TiCoGe (space group P-62m), +0.8% uniaxial strain along [0001] | DFT-r2SCAN | density of electronic states g(E) within roughly 0.2 eV on either side of the Fermi level 0.615 states/eV per atom | spin polarization P close to the Fermi level 17.21 % | highest spin magnetic moment among all atomic sites 0.541 μB
Zn3CuS4 (space group P-43m), +3% uniaxial strain along [111] | DFT-PBEsol | density of electronic states g(E) within roughly 0.2 eV on either side of the Fermi level 0.572 states/eV per atom | E_strained − E_unstrained 4.826 meV/atom | uniaxial stress (+ tensile, − compressive) 2.873 GPa
Sb2AsS2 (space group C2/m) | rev-vdW-DF2 | density of electronic states g(E) within roughly 0.2 eV on either side of the Fermi level 0.019 states/eV per atom
tetragonal Ta₅V₂ (space group I4/mmm) | DFT-PBEsol | density of electronic states g(E) within roughly 0.2 eV on either side of the Fermi level 1.397 states/eV per atom
InGa3N3Sb (space group P3m1) | DFT (LDA) | density of electronic states g(E) within roughly 0.2 eV on either side of the Fermi level 0.179 states/eV per atom
Pd2Ni (space group P-3m1) | r2SCAN+rVV10 | density of electronic states g(E) within roughly 0.2 eV on either side of the Fermi level 0.790 states/eV per atom | mean carrier speed at the Fermi energy 4.061 10⁵ m/s | spin polarization P close to the Fermi level -68.58 % | highest spin magnetic moment among all atomic sites 1.141 μB
tetragonal Ag₄Cd₄Bi (space group I4/mmm) | r2SCAN-L | density of electronic states g(E) within roughly 0.2 eV on either side of the Fermi level 0.291 states/eV per atom
Zr2BiN (space group P63/mmc) | SCAN | density of electronic states g(E) within roughly 0.2 eV on either side of the Fermi level 0.442 states/eV per atom
Sc2OsPd (space group P4/mmm) | DFT-r2SCAN | density of electronic states g(E) within roughly 0.2 eV on either side of the Fermi level 0.280 states/eV per atom | VRH shear modulus G 65.58 GPa | E_VRH 170.8 GPa | C11 254.2 GPa | C12 92.97 GPa | C13 97.55 GPa
PtNb2S4Se2 (space group C2/m) | GFN1-xTB (tight binding) | density of electronic states g(E) within roughly 0.2 eV on either side of the Fermi level 0.294 states/eV per atom
hexagonal NiVSb₂ (space group P6₃/mmc) | DFT-PBEsol | density of electronic states g(E) within roughly 0.2 eV on either side of the Fermi level 0.701 states/eV per atom | VRH shear modulus G 59.67 GPa | E_VRH 154.6 GPa | C11 173.7 GPa | C12 87.10 GPa | C13 104.1 GPa
tetragonal Ti₂Nb₃Ru₅ (space group P4/mmm), at 2.5 gigapascals | r2SCAN+SOC | density of electronic states g(E) within roughly 0.2 eV on either side of the Fermi level 0.867 states/eV per atom